Simulation summary

hexagonal ZrN (#194) by GGA-PBEsol => cell length a 3.163 Å, unit-cell parameter c 5.437 Å, density 7.418 g/cm3, mean nearest-neighbour distance 2.277 Å, shortest center-to-vertex distance in the N coordination polyhedron 2.277 Å, first-shell N bond distance (max.) 2.277 Å; vs observed: ZrN (Fm-3m): density 7.1 g/cm³